Simulation summary

r2SCAN + SOC run on LiAsBr4 (C2/c) finished: energy separation of the spin-split valence bands = 0.00 meV, linear-in-k valence-band spin-splitting parameter = 0.00 eV Å, spin splitting Δ_CB = 0.00 meV, spin-splitting coefficient α for conduction electrons = 0.00 eV Å
r2SCAN + SOC run on K2PbMgO4 (P2/m) finished: energy separation of the spin-split valence bands = 0.00 meV, linear-in-k valence-band spin-splitting parameter = 0.00 eV Å, spin splitting Δ_CB = 0.00 meV, spin-splitting coefficient α for conduction electrons = 0.00 eV Å
r2SCAN + SOC run on La4Si2O7Se3 (I41/amd, tetragonal) finished: energy separation of the spin-split valence bands = 0.00 meV, linear-in-k valence-band spin-splitting parameter = 0.00 eV Å, spin splitting Δ_CB = 0.00 meV, spin-splitting coefficient α for conduction electrons = 0.00 eV Å
r2SCAN + SOC run on RbNaPbF6 (P312, trigonal) finished: energy separation of the spin-split valence bands = 7 meV, spin splitting Δ_CB = 0.00 meV
r2SCAN + SOC run on C10H22Cl4N2Pd (P21/c, monoclinic) finished: energy separation of the spin-split valence bands = 0.00 meV, linear-in-k valence-band spin-splitting parameter = 0.00 eV Å, spin splitting Δ_CB = 0.00 meV, spin-splitting coefficient α for conduction electrons = 0.00 eV Å
r2SCAN + SOC run on Tl5ICl4 (C2/m) finished: energy separation of the spin-split valence bands = 0.00 meV, linear-in-k valence-band spin-splitting parameter = 0.00 eV Å, spin splitting Δ_CB = 0.00 meV, spin-splitting coefficient α for conduction electrons = 0.00 eV Å
r2SCAN + SOC run on MgGaF5 (C2221) finished: energy separation of the spin-split valence bands = 14 meV, spin splitting Δ_CB = 0.00 meV
r2SCAN + SOC run on HgC4N2H4Cl2 (C2/m) finished: energy separation of the spin-split valence bands = 0.00 meV, linear-in-k valence-band spin-splitting parameter = 0.00 eV Å, spin splitting Δ_CB = 0.00 meV, spin-splitting coefficient α for conduction electrons = 0.00 eV Å
r2SCAN + SOC run on C8H4Cu2IN5 (C2/c, monoclinic) finished: energy separation of the spin-split valence bands = 0.00 meV, linear-in-k valence-band spin-splitting parameter = 0.00 eV Å, spin splitting Δ_CB = 0.00 meV, spin-splitting coefficient α for conduction electrons = 0.00 eV Å
r2SCAN + SOC run on TlAgThCl6 (P-31c, trigonal) finished: energy separation of the spin-split valence bands = 0.00 meV, linear-in-k valence-band spin-splitting parameter = 0.00 eV Å, spin splitting Δ_CB = 0.00 meV, spin-splitting coefficient α for conduction electrons = 0.00 eV Å
r2SCAN + SOC run on Ag3AuSeS (I213, cubic) finished: energy separation of the spin-split valence bands = 19 meV, spin splitting Δ_CB = 0.00 meV, spin-splitting coefficient α for conduction electrons = 0.07 eV Å
r2SCAN + SOC run on RbYbI3 (Pnma) finished: energy separation of the spin-split valence bands = 0.00 meV, linear-in-k valence-band spin-splitting parameter = 0.00 eV Å, spin splitting Δ_CB = 0.00 meV, spin-splitting coefficient α for conduction electrons = 0.00 eV Å